DFT results

Task: estimate the DFT-PBEsol result for a substitutional phosphorus impurity at the nitrogen site (next to 3 Ca and 3 Zr) in calcium zirconium tantalum nitride (Ca4Zr3TaN8) [R-3m] (substituted fraction x = 1/16).
Answer: substitutional energy 2.95 eV

Q: What does DFT-PBEsol give for a substitutional gold impurity at the nickel site in intermetallic VNi [P4/nmm] (substituted fraction x = 1/16)?
A: The substitutional energy is 0.70 eV.

Task: estimate the AM05 result for a substitutional zinc impurity at the magnesium site (site 3 of 3) in intermetallic Mg5Y3 [Cmmm] (substituted fraction x = 1/20) (remark: doubtful: it includes the strain energy of another functional's geometry).
Answer: substitutional energy -0.35 eV

Q: What does AM05 give for Sb substituting for Te (site 2 of 2) in Cd7S2Se3Te2 [Cm] (1 in 6) (remark: doubtful: it includes the strain energy of another functional's geometry)?
A: The substitutional energy is 1.41 eV.

Task: estimate the DFT-r2SCAN result for a substitutional carbon impurity at the boron site (3-fold site) in uranium iron boride (UFe2B6) [Immm] (substituted fraction x = 1/18) (remark: doubtful: it includes the strain energy of another functional's geometry).
Answer: substitutional energy 1.39 eV

Task: estimate the DFT-PBEsol result for a substitutional mercury impurity at the indium site (next to 2 Sb and 2 Te) in AgIn3Sb2Te2 [P-4m2] (substituted fraction x = 1/12).
Answer: substitutional energy 0.56 eV

Q: What does DFT-r2SCAN give for a substitutional ruthenium impurity at the titanium site in rubidium titanium fluoride (Rb2TiF5) [P4/mmm] (substituted fraction x = 1/4)?
A: The substitutional energy is 6.46 eV.

Task: estimate the DFT-HSE06 result for a substitutional osmium impurity at the iron site in scandium iron carbide (Sc3FeC3) [Cmcm] (substituted fraction x = 1/4) (remark: doubtful).
Answer: substitutional energy -1.27 eV

Q: What does r2SCAN+SOC give for Zr substituting for Sc (site 2 of 3) in Sc3HfC2Sb2 [P3m1] (1 in 12) (remark: doubtful: it includes the strain energy of another functional's geometry)?
A: The substitutional energy is -0.04 eV.

Task: estimate the PBEsol+D3 result for Pb substituting for In (site 6 of 6) in In6Te2Se3S [P3m1] (1 in 18) (remark: doubtful: it includes the strain energy of another functional's geometry).
Answer: substitutional energy 1.13 eV

Q: What does SevenNet-0 (machine-learned potential) give for a substitutional lanthanum impurity at the yttrium site in YAP (yttrium orthoaluminate) (substituted fraction x = 1/8)?
A: The substitutional energy is 0.32 eV.

Q: What does PET-OMAD-S (machine-learned potential) give for a substitutional titanium impurity at the vanadium site (site 2 of 2) in intermetallic ZrV2 [P63/mmc] (substituted fraction x = 1/24)?
A: The substitutional energy is 0.16 eV.